Calculated properties

tantalum(V) nitride (Ta₃N₅) in Cmcm, No. 63, Znᵢ / HSE06 + a hydrogenic model with r2SCAN's band mass (remark: a lower state may be missing; this method missed its lab check) / transition level above valence band (+2/+1) 2.26 eV / transition level below conduction band (+2/+1) 0.01 eV / transition level above valence band (+1/0) 2.27 eV / transition level below conduction band (+1/0) 0.00 eV
Si2CN4 in Aea2, interstitial Al / G0W0@r2SCAN + r2SCAN relaxation energies (remark: a lower state may be missing; an unsure finite-size correction; the carriers may be the host's own; a charge may not be stable; the host's gap may be too narrow; a doubtful quasiparticle; not converged with the cell's size; not checked against measurements) / transition level above valence band (-1/-3) 5.42 eV
AlSb in F-43m, Fe on Al's site / r2SCAN+rVV10 with HSE06 band edges (remark: spin-orbit coupling matters here, and is left out; less sure for a partly filled d or f shell; a charge may not be stable; this method missed its lab check) / transition level above valence band (-1/-2) 1.68 eV / transition level below conduction band (-1/-2) 0.08 eV
an adatom of S on free-standing monolayer 1T-SnS2 / rev-vdW-DF2 (remark: such values missed their lab check) / transition level above valence band (+2/0) 0.16 eV / transition level below conduction band (+2/0) 1.32 eV / transition level relative to the vacuum level (+2/0) -6.79 eV
extra Ga atom in porous organosilicate glass (SiCOH) with two methyl groups to three Si, most stable site in each amorphous cell, cell-averaged / HSE06 on r2SCAN geometries (remark: not checked against measurements; the glass is a bond-switching model) / transition level above valence band (+2/+1) 0.08 eV / transition level above valence band (+1/0) 4.91 eV
NO at an selenium site in freestanding monolayer 2H-WSe₂ / HSE06 (remark: a charge is only barely stable; such values missed their lab check) / transition level above valence band (+1/0) 0.09 eV / transition level below conduction band (+1/0) 1.99 eV / transition level relative to the vacuum level (+1/0) -5.38 eV
tungstenite (tungsten disulfide) in P6₃/mmc, No. 194, Y_W / r2SCAN+rVV10 with HSE06 band edges (remark: less sure for a partly filled d or f shell; the carriers may be the host's own; this method missed its lab check) / transition level above valence band (0/-1) 0.14 eV / transition level below conduction band (0/-1) 1.44 eV / transition level above valence band (-1/-2) 0.98 eV / transition level below conduction band (-1/-2) 0.60 eV
sellaite (magnesium fluoride), H_F / HSE06 (remark: the host's gap may be too narrow) / transition level above valence band (+2/0) 4.16 eV / transition level below conduction band (+2/0) 5.31 eV
tetragonal lead titanate in P4mm, No. 99, S_O, 1b site, CN = 1 (Ti), d_avg = 1.76 Å / G0W0@r2SCAN + r2SCAN relaxation energies (remark: an unsure finite-size correction; the host's gap is unsure; not converged with the cell's size; not checked against measurements) / transition level above valence band (+6/0) 0.52 eV
ZnTe in F-43m, B on Zn's site / HSE06 (remark: spin-orbit coupling matters here, and is left out; this method missed its lab check) / transition level above valence band (+1/-1) 1.80 eV / transition level below conduction band (+1/-1) 0.52 eV
InAl₇N₈ in Cm, No. 8, B_Al, ordered alloy, Wyckoff position 4b, coordinated by 4 N at an average distance of 1.89 Å / DD-RSH-CAM / transition level above valence band (+3/+1) 0.43 eV / transition level below conduction band (+3/+1) 4.79 eV / transition level above valence band (+1/0) 1.61 eV / transition level below conduction band (+1/0) 3.61 eV
germanium-I, Ti_Ge, total magnetization (μB): 0 for q = 0, 1 for q = -1 / DD-r2SCAN / transition level above valence band (0/-1) 0.43 eV / transition level below conduction band (0/-1) 0.28 eV; vs observed: Ge (Fd-3m): defect level above the valence band 0.028 eV (for Ti, single acceptor, 0/-, substitutional, corrected for Poole-Frenkel effect, DLTS), defect level above the valence band 0.028 eV (for Ti, single acceptor 0/-, substitutional, corrected for Poole-Frenkel effect, DLTS)